| compound | case | functional | remark | result |
|---|---|---|---|---|
| gas-phase dissociative electron attachment e⁻ + V(vinyl)Cl3 → VCl3 + C2H3⁻ | - | PBE0-D3(BJ)//ωB97X-D3(BJ) | not checked against measurements | thermodynamic threshold energy at 0 K 1.55 eV |
| an isolated pair of neutral Mg and Br atoms | lowest electronic state found, relative to the separate atoms | scalar-relativistic ωB97M-V | not checked against measurements | interatomic potential at 1.2 Å 36.30 eV; interatomic potential at 1.3 Å 24.73 eV; interatomic potential at 1.4 Å 16.27 eV; interatomic potential at 1.5 Å 10.14 eV; interatomic potential at 1.6 Å 5.776 eV; interatomic potential at 1.8 Å 0.662 eV |